According to r2SCAN+rVV10, RuO4 adsorbed on a full inhibitor layer of aniline (bound by aniline → C6H6N* + ½ H2; 5.4 per nm²), less one molecule per cell, on clean (111) surface of copper (1.48 nm² supercell) (remark: it binds more strongly between the inhibitors; the adsorbed precursor is ionized, so this holds only at about one per cell) has a d_min(Ru_molecule–H_inhibitor) of 2.98 Å, a precursor Ru height above the top non-hydrogen atom of the undisturbed layer of 1.4 Å and a net QTAIM (Bader) charge of the adsorbed species of -0.43 e.

According to r2SCAN+rVV10, (2,4-dimethylpentadienyl)(ethylcyclopentadienyl)ruthenium adsorbed on a full inhibitor layer of butanethiol (bound by BuSH → C4H9S* + ½ H2; 5.6 per nm²), less one molecule per cell, on clean (100)-oriented TiN surface (1.78 nm² supercell) (remark: its electronic state is in doubt; the reference layer relaxed to a lower form) has a d_min(Ru_molecule–H_inhibitor) of 3.17 Å, a precursor Ru height above the top non-hydrogen atom of the undisturbed layer of 2.9 Å and a net QTAIM (Bader) charge of the adsorbed species of 0.02 e.

According to r2SCAN+rVV10, bis(ethylcyclopentadienyl)ruthenium adsorbed on a full inhibitor layer of (dimethylamino)trimethylsilane (bound by SiMe3(NMe2) + H* → SiC3H9* + C2H7N; 2.8 per nm²), less one molecule per cell, on amorphous SiO2 with 4.1 OH per 100 Å² of surface (1.45 nm² supercell) (remark: one patch of a glass that a learned potential made; the slab has a lower form) has a d_min(Ru_molecule–H_inhibitor) of 3.10 Å, a precursor Ru height above the top non-hydrogen atom of the undisturbed layer of 1.3 Å and a net QTAIM (Bader) charge of the adsorbed species of 0.01 e.